Task: estimate the r²SCAN+rVV10 result for hexagonal ZrSe$_{2}$ (space group P$\bar{6}$m2).
Answer: energy above the ground-state hull 92 meV atom⁻¹, E$_{coh}$ 5.27 eV/atom and ρ 5.33 g cm⁻³
As measured, ZrSe2 (P-3m1) has a cohesive energy of 5.09 eV per atom (heats of formation). As measured, ZrSe2 (hexagonal, P-3m1) has a density of 5.48 g/cm³.

Q: What does r²SCAN shifted to the HSE06 gap give for tetragonal Na$_{2}$CaP$_{4}$O$_{12}$ (space group P4/nbm)?
A: The ordinary-ray index of refraction at a wavelength of 589 nm is 1.59 and the RI at 589 nm (along c) is 1.60.

Q: What does HSE give for triclinic NaMnTiS$_{3}$ (space group P$\bar{1}$)?
A: The theoretical direct band gap is 1.75 eV.

Task: estimate the r²SCAN result for cubic YScAl$_{2}$ (space group Fm$\bar{3}$m).
Answer: L* (CIELAB colour) 82, color coordinate a* -3, yellowness (b*) 4 and CIELAB chroma 5

Task: estimate the r²SCAN+rVV10 result for orthorhombic Fr$_{3}$NaCl$_{4}$ (space group Amm2).
Answer: ⟨V$_{Bader}$⟩(Fr) 41.8 Å³, ⟨V$_{Bader}$⟩(Na) 10.1 Å³ and ⟨V$_{Bader}$⟩(Cl) 38.0 Å³

Task: estimate the HSE result for hexagonal Po$_{2}$Se (space group P6$_{3}$mc).
Answer: theoretical energy gap 0.70 eV

Task: estimate the r²SCAN result for hexagonal PdIn$_{2}$Ga$_{3}$ (space group P6$_{3}$/mmc).
Answer: modulus of rigidity 18.8 GPa, E-modulus 52.0 GPa, Poisson's ratio (μ) 0.38, ρ 7.95 g cm⁻³, bulk modulus under hydrostatic loading 71.2 GPa and universal elastic anisotropy (A$_{U}$) 0.69

Q: What does r²SCAN give for monoclinic La$_{2}$CuGeN (space group P2$_{1}$/m)?
A: The average Bader charge of La is 1.63 e, the average Bader charge of Cu is -0.20 e, the average Bader charge of Ge is -1.37 e and the average Bader charge of N is -1.68 e.

Q: What does r²SCAN+rVV10 give for tetragonal LaAgBiSb (space group P4/nmm)?
A: The closest Ag–Sb contact distance is 2.88 angstrom, the nearest-neighbour Bi–Bi distance is 3.16 angstrom and the closest La–Sb contact distance is 3.30 angstrom.

Q: What does r²SCAN give for triclinic Au$_{13}$Al$_{2}$ (space group P$\bar{1}$)?
A: The closest Au–Al contact distance is 2.63 angstrom and the nearest-neighbour Au–Au distance is 2.75 angstrom.

Q: What does r²SCAN give for monoclinic Sc$_{4}$CTe$_{2}$Se (space group P2/m)?
A: The unscreened Drude plasma energy is 2.45 eV, the unscreened plasma energy (minimum over polarisation directions) is 1.72 eV, the lowest-energy plasmon is 17.47 eV, the solar energy absorption of an opaque layer is 63 %, the visible light transmission (VLT) through a 10 nm film is 47 % and the spectral width of the hyperbolic regime is 0.00 eV.

Task: estimate the r²SCAN result for Sc2MgZn5 (space group Amm2).
Answer: compression modulus 78 GPa

Q: What does r²SCAN+SOC give for hexagonal BaO (space group P6$_{3}$/mmc)?
A: The spin splitting ΔE$_{VB}$ is 0.00 meV, the valence-band spin-splitting strength α$_{v}$ is 0.00 eV Å, the spin-orbit-induced spin splitting in the conduction band is 0.00 meV and the SOC-induced spin-splitting parameter α (conduction band) is 0.00 eV Å.

Task: estimate the r²SCAN result for orthorhombic Co$_{6}$ZnIn$_{5}$ (space group Cmmm).
Answer: ρ × λ (worst axis) 32.5 ×10⁻¹⁶ Ω m²

Task: estimate the r²SCAN result for tetragonal Ag$_{15}$InAl$_{4}$ (space group P4/mmm).
Answer: L* (CIELAB colour) 91, color coordinate a* -2, yellowness (b*) 11 and CIELAB chroma 11

Q: What does r²SCAN give for orthorhombic Ca$_{2}$ZnGa$_{3}$ (space group Fmmm)?
A: The interband ε$_{2}$ averaged over 800–2500 nm is 21.